## CH2CCH2 adsorbed on Al-terminated theta-CuAl2(001)
rev-vdW-DF2 results
remark: this method missed its lab check on binding energies
harmonic Gibbs free energy of adsorption at 10 Pa and 200 °C: -0.80 eV
harmonic Gibbs free energy of adsorption at 10 Pa and 300 °C: -0.53 eV
harmonic Gibbs free energy of adsorption at 10 Pa and 400 °C: -0.26 eV

## gas-phase reaction HfCl3(NHEt) → HfCl3 + NHEt
a collision-limit estimate on ωB97M-V//PBE0-D3(BJ) results
remark: not checked against measurements
upper-bound log10 k(p→∞) at 200 °C, with k in s⁻¹: -27.9
upper-bound log10 k(p→∞) at 300 °C, with k in s⁻¹: -19.7
upper-bound log10 k(p→∞) at 400 °C, with k in s⁻¹: -14.0

## elemental silicon, Rh interstitial (Rh_{i}), total spin moment of 2 μB in the +1 charge state and 1 μB in the 0 charge state
r²SCAN results
remark: such barriers missed their lab check, and real ones can be far lower
ΔE_b for hole capture, q = 0 (classical, from potential energy curves along the configuration coordinate): 0.00 eV
ΔE_b for h⁺ capture (Marcus), initial charge state 0: 0.00 eV

## amorphous In-Ga-Zn-O (In:Ga:Zn = 1:4:1), Ga atom (bonded to 4 O; 2.84 Å from the defect) at an O vacancy holding one H (charge +1; as H on metal; the missing O was bonded to 3 Ga; nearest metals Ga at 1.8 Å, Ga at 2.0 Å, Ga at 2.1 Å, Ga at 2.8 Å and Ga at 3.4 Å)
HSE06 on r²SCAN geometries results
remark: such values missed their lab check; a learned potential made the glass
⁷¹Ga NMR quadrupolar coupling parameter C_Q: -16.1 MHz

## PFO(a) → PO(a) + F(a) on the Rh(111) facet
r²SCAN+rVV10//rev-vdW-DF2 results
remark: not checked against measurements; the slab's lower magnetic state isn't used
reaction energy with each species adsorbed separately: 0.32 eV

## low quartz (silicon(IV) oxide), As-H pair (As_{Si}–H_{i}), total spin moment of 0 μB in the +2 charge state and 1 μB in the +1 charge state
r²SCAN results
remark: it has rearranged away from the named sites; one charge is never the lowest (negative U); the pair isn't bound at some charges; one vibration describes it poorly; such values missed their lab check
S (q = +2, from the q = +1 geometry): 33
accepting-mode phonon energy ħΩ for charge state +2, along the +2/+1 configuration coordinate: 83 meV
S (q = +1, from the q = +2 geometry): 33
accepting-mode phonon energy ħΩ for charge state +1, along the +2/+1 configuration coordinate: 89 meV
emission bandwidth at 0 K for electron capture by a center of charge +2: 0.53 eV

## amorphous Ga2O3, O atom (bonded to 3 Ga; 2.64 Å from the defect) at interstitial H (charge -1; as H on metal; nearest metals Ga at 1.6 Å, Ga at 2.3 Å, Ga at 2.6 Å, Ga at 2.7 Å and Ga at 3.1 Å)
LAK on r²SCAN geometries results
remark: such values missed their lab check; a learned potential made the glass; usually not the lowest form at this charge; includes a lasting rearrangement of the glass
¹⁷O quadrupole coupling C_Q (eQV_zz/h): 5.00 MHz

## amorphous In-Ga-Zn oxide (In:Ga:Zn = 3:1:1), In atom (bonded to 6 O; 3.69 Å from the defect) at an O vacancy holding one H (charge +1; as H on metal; the missing O was bonded to 3 In; nearest metals In at 2.0 Å, In at 2.1 Å, In at 2.2 Å, In at 3.2 Å and Ga at 3.6 Å)
LAK on r²SCAN geometries results
remark: such values missed their lab check, which had only other elements; a learned potential made the glass
QCC C_Q for In-115: -286 MHz

## gaseous Al(OAc)2, name: bis(acetato)aluminium
ωB97M-V//ωB97X-D3(BJ) results
Al 3s character of the vertically ionized orbital: 41 %
Al 3p character of the vertically ionized orbital: 34 %
O 2p character of the vertically ionized orbital: 12 %
ionized-orbital character not attributable to occupied free-atom shells (vertical ionization): 7 %
√⟨r²⟩ of the orbital emptied upon vertical ionization: 1.8 Å

## uncovered (110) face of molybdenum, F atom (in F3W; bonded to W, and to Mo of the surface; one of 2 alike) of the adsorbed product of the step WF4* → WF3* + F* (earlier: WF6 dissociates at its bond to F, then the fragment gives F to the face), θ = 0.89 nm⁻²
PBEsol ΔSCF on r²SCAN+rVV10 geometries results
remark: its lab check passed, but had no case like this; the product may have lower forms
F 1s binding energy (referenced to the Fermi level, calibrated to one measured line): 684.61 eV

## Cl-terminated Si(001)-(2×1) with a subsurface C neighbour (one atom, just below the reaction site), reaction GeH4(g) + Cl* → H* + GeH3Cl(g) (exchange with a surface group; the two bonds swap partners) at a surface Si atom, in-plane supercell area 2.36 nm²
rev-vdW-DF2//r²SCAN+rVV10 results
remark: not checked against measurements
E_a (relative to the adsorbed state): 1.45 eV
energy of the transition state above the separated reactants: 1.31 eV
E_a,rev (from adsorbed products): 1.35 eV
effective energy barrier including the desorption step (largest climb from any state to any later state): 1.45 eV

## monoclinic zirconium(IV) oxide (P21/c), substitutional As impurity at the Zr site (As_{Zr}), charge -2, spin 1/2, about C1 symmetry, nucleus: Zr with 7 O at 2.06 to 2.28 Å, 3.16 Å from the atom with the most spin
r²SCAN on HSE06 geometries results
remark: this charge is never the stable one; the isotropic part lacks core polarization; in a test radical the isotropic part was over 25% off the all-electron value
Zr-91 spin-dipolar hyperfine constant A_dip (A∥ = A_iso + 2A_dip): 0.38 MHz

## bare W(110), reaction Hf(NEtMe)4 → C12H31HfN4* + H* (by C-H scission; Hf(NEtMe)4 = tetrakis(ethylmethylamido)hafnium) at a full inhibitor layer of aniline (bound by aniline → C6H6N* + ½ H2; 2.0 per nm²), less one molecule per cell,, 1.48 nm² cell
r²SCAN+rVV10 results
remark: an unconfirmed saddle
Bader charge of the reacting W atom at the transition state: 0.26 e
Bader charge of the reacting C atom at the transition state: 0.17 e
Bader charge of the reacting H atom at the transition state: -0.15 e

## amorphous In-Ga-Zn-O (In:Ga:Zn = 2:1:1), O atom (neighbours Ga at 1.82 Å (which has 4 O), Zn at 1.94 Å (3 O), Zn at 1.95 Å (5 O); 2.73 Å from the defect) at interstitial H (charge -1; as H on metal; nearest metals Zn at 1.6 Å, Ga at 1.8 Å, In at 3.0 Å, In at 3.2 Å and Zn at 3.3 Å)
r²SCAN ΔSCF results
remark: not checked against measurements; a learned potential made the glass; usually not the lowest form at this charge; without the cell's charged background, about 0.2 eV higher per unit of positive charge
O 1s binding energy relative to the average for oxygen in the defect-free film: -0.55 eV

## the gas-phase silylation Nb(CH3O)5 + SiH4 → Nb(CH3O)4(SiH3) + CH3OH
ωB97X-D3(BJ) results
activation entropy at 298 K and 1 bar relative to the separated reactants on the singlet surface: -149.5 J/(mol K)
ZPE(TS) − ΣZPE(isolated reactants) for the singlet path: 0.3 kJ mol⁻¹

## tetragonal (P42/nmc) HfO2 with Sn on 37.5% of the cation sites, stress-free, one quasi-random Hf20Sn12O64 cell
r²SCAN+rVV10 results
remark: the tetragonal cell is distorted, and is tetragonal only on average
mean atomic charge of Sn from Bader analysis: 2.59 e
mean atomic charge of Hf from Bader analysis: 2.74 e
mean atomic charge of O from Bader analysis: -1.34 e

## ceria (CeO2) (Fm-3m), Si on Ce's site, with the pure elements as reservoirs
HSE results
remark: a hybrid suits this metal reservoir poorly; not checked against measurements
defect formation energy E^f for a mid-gap Fermi level: 4.89 eV
preferred defect charge q with the electron chemical potential at mid-gap: 0.00 e
ΔE_f(q = +4) with the Fermi energy at the VBM: -0.34 eV
ΔE_f(q = +3) with the Fermi energy at the VBM: 0.54 eV
ΔE_f(q = 0) with the Fermi energy at the VBM: 4.89 eV

## CrB-type scandium monosilicide, (101)-oriented single crystal, current in the (101) plane at 90° to [10-1], completely diffuse boundary scattering at the surfaces
r²SCAN + a Boltzmann size-effect model results
remark: not checked against measurements; its bulk resistivity comes from a calculation that missed its lab check
295 K resistivity of a square nanowire, 5 nm × 5 nm cross-section: 115 uOhm cm
295 K resistivity of a square nanowire, 10 nm × 10 nm cross-section: 70.3 uOhm cm
295 K resistivity of a square nanowire, 20 nm × 20 nm cross-section: 48.7 uOhm cm

## fcc Al(111) / C54 TiSi2(001) junction, listed from the bottom up, matched at 3:1 surface cells, strained by up to 1.5%, close-packed rows parallel, with a the shortest axis and c the longest
r²SCAN + Landauer transport results
remark: this method missed its lab check on sharp joins of pure metals; an idealized interface
areal resistance: 1.48 fΩ m²
mean electron reflection probability for incidence from the lower Al: 74.9 %
R̄ for electrons incident from the upper TiSi2: 31.0 %
ballistic Landauer conductance per unit area: 0.3589 ×10¹⁵ S/m²

## clean (0001) facet of Ru, reaction C5H14NSi* + H2 → SiMe3(NMe2) + H* at a full inhibitor layer of (dimethylamino)trimethylsilane (bound by SiMe3(NMe2) → SiC5H14N* + ½ H2; 1.9 per nm²), 1.57 nm² surface unit cell, gas-phase pressure of 10 Pa
transition-state theory on optB88-vdW//r²SCAN+rVV10 results
remark: r2SCAN+rVV10 missed its lab check on layers' densities and losses; a barrierless path may exist; includes a rearrangement of the surface; the adsorbed molecule has a nearly broken bond; the loss may only thin the layer
common logarithm of the net per-site reaction rate in s⁻¹ at 150 °C, competition from other reactions ignored: 1.7
common logarithm of the net per-site reaction rate in s⁻¹ at 250 °C, competition from other reactions ignored: 2.4
common logarithm of the net per-site reaction rate in s⁻¹ at 350 °C, competition from other reactions ignored: 2.5
common logarithm of the net per-site reaction rate in s⁻¹ at 450 °C, competition from other reactions ignored: 2.6

## zirconium dodecaboride (Fm-3m), r2SCAN-optimized geometry
LAK results
ballistic conductance per unit area across the (001) plane: 0.505 ×10¹⁵ S/m²
ballistic conductance per unit area across the (110) plane: 0.577 ×10¹⁵ S/m²
ballistic conductance per unit area across the (111) plane: 0.595 ×10¹⁵ S/m²

## amorphous In-Ga-O with In:Ga = 3:1, O atom (bonded to 3 In at 2.14 to 2.18 Å), non-defective cell, melt-quench realization 2
r²SCAN with semicore states results
remark: such values missed their lab check; a learned potential made the glass; the sign means little, as η is near 1
¹⁷O quadrupole coupling C_Q (eQV_zz/h): -3.65 MHz

## substitutional Sn on an Ga site with added H near the amorphous Al2O3/amorphous InGaZnO4 interface, in the amorphous InGaZnO4, 2.5 Å away from interface 1
HSE results
remark: one site in one model; shallow levels aren't counted; includes a wider rearrangement of the stack
most stable charge state over the full E_F range of the a-InGaZnO4 bandgap: 2 e

## unsupported 4-cation-layer (011) slab cleaved from ferroelectric o-HfO2 (Pca21), P ∥ c, OH⁻(ads) on the P+ face and H⁺(ads) on the P− face, 1 of each per 37 Å² cell
r²SCAN on r²SCAN+rVV10 geometries results
remark: not checked against measurements
specific surface energy (mean of both faces, relative to the crystal and free H2O at 0 K): 1.14 J/m²
energy measured from the monoclinic (P21/c) bulk and a reservoir of free H2O at 0 K: 720.5 meV per cation
parent-crystal ΔE vs. bulk monoclinic (P21/c): 61.7 meV per cation
energy of reaction of the pristine film with H2O, per charge pair formed on its faces (negative if exothermic): -3.398 eV

## amorphous In-Ga-Zn-O (In:Ga:Zn = 3:1:2), O atom (bonded to 3 In and 1 Zn at 2.04 to 2.25 Å), non-defective cell, melt-quench realization 2
LAK on r²SCAN geometries results
remark: such values missed their lab check; a learned potential made the glass
¹⁷O quadrupole coupling C_Q (eQV_zz/h): -2.59 MHz

## anatase (titanium(IV) oxide), K interstitial (K_{i})
DD-RSH-CAM results
remark: a lower state may be missing; this method missed its lab check
most positive thermodynamically stable charge state: 1 e
minimum stable charge state: 0.00 e

## Si(110) surface with its remaining dangling bonds terminated by H, reaction PH3(g) → PH2* + H* (dissociative adsorption) at two bonded surface atoms (bare Ge and bare Ge), in-plane supercell area 1.25 nm²
transition-state theory on HSE06-D3(BJ)//r²SCAN+rVV10 with a CCSD(T) cluster correction results
remark: r2SCAN+rVV10 missed its lab check on barriers
log10 k (s⁻¹) for barrier crossing from the adsorbed state, 800 °C: 8.2
log10 k (s⁻¹) for barrier crossing from the adsorbed state, 1000 °C: 8.9

## Zn at the Σ5 (001) twist grain boundary in fcc Cu, substituting for Cu, 3.13 solute atoms per nm²
r²SCAN + Landauer transport results
remark: this method missed its lab check on pure metals' clean boundaries; may not be converged
segregation-induced change in GB specific resistance: 0.007 fΩ m²
areal resistance: 0.165 fΩ m²
mean electron reflection probability: 15.4 %
ballistic Landauer conductance per unit area: 0.9361 ×10¹⁵ S/m²

## amorphous InGaZnO4, Ga atom (bonded to 4 O; 3.57 Å from the defect) at interstitial H (charge +1; as a hydroxyl; nearest metals Ga at 2.4 Å, Ga at 2.6 Å, In at 2.7 Å, In at 2.8 Å and In at 2.8 Å)
r²SCAN results
remark: not checked against measurements; a learned potential made the glass; without the cell's charged background, about 0.2 eV higher per unit of positive charge; with the core hole its sign may differ
Ga 1s XPS binding energy shift (initial-state approximation) referenced to the mean of all Ga sites in the defect-free film: -0.29 eV
initial-state gallium 1s core-electron binding energy minus that of the same atom without the defect: 0.12 eV

## monoclinic HfO2(010) between TiN(001) electrodes with 7.5 more O per nm², Hf atom (bonded to 7 O at 2.04 to 2.38 Å; 2.1 Å from the defect's centre; 3.2 Å into the monoclinic HfO2(010) from the electrode's outer plane) at an O vacancy (2.1 Å into the monoclinic HfO2(010) from the electrode's outer plane) in a stack
r²SCAN ΔSCF results
remark: atoms' shifts narrowly missed their lab check; one small model of the interface; includes a wider rearrangement of the stack; the oxide's binding energies are probably too high
Hf 4f binding energy relative to gas-phase HfF4 (solid referenced to the Fermi level, gas to the vacuum level): -8.33 eV

## one Co atom on substrate-free monolayer 1H-MoTe2 with one vacant Mo site, at its final position after adsorption
r²SCAN+rVV10 results
remark: this method missed its lab check
atom-to-midplane distance of the sheet: 0.00 Å

## gas-phase reaction Li(OEt) → Li + OEt
a collision-limit estimate on CCSD(T)//PBE0-D3(BJ) results
remark: not checked against measurements
upper-bound log10 k(p→∞) at 200 °C, with k in s⁻¹: -25.2
upper-bound log10 k(p→∞) at 300 °C, with k in s⁻¹: -17.9
upper-bound log10 k(p→∞) at 400 °C, with k in s⁻¹: -12.8